Task: estimate the PBEsol+U+SOC result for MgMn2P2 (P-3m1, trigonal).
Answer: net magnetic moment 0.42 μB per atom

Task: estimate the SOGGA result for Sc2SnSe2S2 (Cm, monoclinic).
Answer: volume 23.8 Å³ per atom

Q: What does HSE06 give for NaSr2AcTe2Se2 (P2/m)?
A: The calculated band gap is 2.10 eV.

Task: estimate the r2SCAN result for SnNb2O6 (C2/c) (-1.2% uniaxial strain along [100]).
Answer: longest distance from O to its first shell of neighbours 2.211 Å and mean transverse strain 0.304 %

Task: estimate the HISS result for AgAuN4Te2 (P-1, triclinic) (uniaxial [010] strain of +0.75%).
Answer: calculated smallest direct gap 1.238 eV

Task: estimate the r2SCANh result for titanium orthosilicate (F-43m, cubic).
Answer: calculated band gap 5.62 eV

Task: estimate the PET-OMAD-S (machine-learned potential) result for Ni2GaAl (Fm-3m) (remark: without LO-TO splitting).
Answer: highest zone-center phonon frequency 302 cm⁻¹

Task: estimate the rVV10 result for W4S7Se (Cm, monoclinic) (remark: without LO-TO splitting).
Answer: highest zone-center phonon frequency 413 cm⁻¹